With DFT-r2SCAN, we obtain for an O atom (bonded to 3 In and 1 Zn; 3.39 Å from the defect) at interstitial H (charge +1; as a hydroxyl; nearest metals In at 2.8 Å, In at 2.8 Å, Ga at 2.8 Å, In at 2.9 Å and Ga at 2.9 Å) in low-density a-InGaZnO₄ (ρ = 4.75 g/cm³) (remark: such values missed their lab check; a learned potential made the glass; the sign means little, as η is near 1) a nuclear quadrupole coupling constant C_Q of ¹⁷O of 1.66 MHz and a quadrupolar asymmetry parameter η_Q of 0.94.